SnCuTm (21-30) surface [P63/mmc], top layer Cu (out of CuSn), then Sn (out of CuSn) and 2 Tm by r2SCAN meta-GGA → surface relaxation Δz of the outer Cu atoms (relative to the slab center, outward positive) -0.35 Å
Mo4Gd2O15 (1-10) surface [P-1], top layer O, then Gd and O by r2SCAN meta-GGA → surface relaxation Δz of the outer O atoms (relative to the slab center, outward positive) -0.10 Å
orthorhombic lanthanum titanium trioxide (100) surface, top layer 2 O, then La by r2SCAN meta-GGA → surface relaxation Δz of the outer O atoms (relative to the slab center, outward positive) -0.23 Å
ScPtP [Pnma], (001) surface, ending in Pt over P by r2SCAN meta-GGA → surface relaxation Δz of the outer Pt atoms (relative to the slab center, outward positive) -0.31 Å
GaIn2BiS6 (001) surface [P21/m], top layer S, then S and Bi by r²SCAN+rVV10 → surface relaxation Δz of the outer S atoms (relative to the slab center, outward positive) 0.16 Å
Bi2LaLi (100) surface [P4/nmm], top layer Bi2LaLi, then Bi2LaLi by r²SCAN+rVV10 → surface relaxation Δz of the outer Li atoms (relative to the slab center, outward positive) -0.16 Å, surface relaxation Δz of the outer La atoms (relative to the slab center, outward positive) -0.30 Å, surface relaxation Δz of the outer Bi atoms (relative to the slab center, outward positive) 0.04 Å
LiGe (103) surface [I41/amd], top layer Li2Ge, then Ge and LiGe by r2SCAN meta-GGA → surface relaxation Δz of the outer Li atoms (relative to the slab center, outward positive) -0.20 Å, surface relaxation Δz of the outer Ge atoms (relative to the slab center, outward positive) 0.00 Å
SnGa4O8 (20-1) surface [C2/m], top layer O, then Ga by r2SCAN meta-GGA → surface relaxation Δz of the outer O atoms (relative to the slab center, outward positive) 0.03 Å
CuLaTeS (11-1) surface [P21/c], top layer Te, then Cu by r2SCAN meta-GGA → surface relaxation Δz of the outer Te atoms (relative to the slab center, outward positive) 0.14 Å
RhBiS (210) surface [P213], top layer Rh, then Bi2S2 by r2SCAN meta-GGA → surface relaxation Δz of the outer Rh atoms (relative to the slab center, outward positive) -1.30 Å
1T-PtSe2 [P-3m1], (0001) surface, ending in Se over Pt by r²SCAN+rVV10 → surface relaxation Δz of the outer Se atoms (relative to the slab center, outward positive) 0.04 Å
EuLiSb (001) surface [Pnma], top layer Eu, then Sb by r²SCAN+rVV10 → surface relaxation Δz of the outer Eu atoms (relative to the slab center, outward positive) -0.14 Å
ditin trioxide (10-1) surface [C2/m], top layer O, then SnO by r²SCAN+rVV10 → surface relaxation Δz of the outer O atoms (relative to the slab center, outward positive) -0.17 Å
Mg2ZnSeS2 [Cmc21], (110) surface, ending in MgZnSeS over Mg2S2 by r2SCAN meta-GGA → surface relaxation Δz of the outer Zn atoms (relative to the slab center, outward positive) -0.43 Å, surface relaxation Δz of the outer S atoms (relative to the slab center, outward positive) 0.06 Å, surface relaxation Δz of the outer Mg atoms (relative to the slab center, outward positive) -0.37 Å, surface relaxation Δz of the outer Se atoms (relative to the slab center, outward positive) 0.15 Å
Au3Ba2 (010) surface [Cmcm], top layer Ba, then Au by r2SCAN meta-GGA → surface relaxation Δz of the outer Ba atoms (relative to the slab center, outward positive) 0.02 Å
ThCoGa [P-62m], (10-10) surface, ending in Th over Co by r2SCAN meta-GGA → surface relaxation Δz of the outer Th atoms (relative to the slab center, outward positive) -0.23 Å